DFT results

According to r2SCAN+rVV10, the reaction Ru(tmm)(CO)3 → C7H5O3Ru* + H* (by C-H scission; Ru(tmm)(CO)3 = tricarbonyl(trimethylenemethane)ruthenium) at a full inhibitor layer of 3-hexyne (bound by hexyne → C6H9* + ½ H2; 3.4 per nm²) on Co (0001), bare (1.47 nm² supercell) has a transition-state Bader charge of the reacting Co atom of 0.15 e, a transition-state Bader charge of the reacting C atom of -0.43 e and a transition-state Bader charge of the reacting H atom of -0.14 e.